r2SCAN meta-GGA gives EuCdSn (P63mc) a largest atomic magnetic moment of 6.89 μB, a saturation magnetization of 0.99 T, a magnitude of the spin polarization at the Fermi level of 75 % and a magnetic energy difference ΔE = E_other − EFM (lowest-energy other order) of 6 meV per magnetic atom.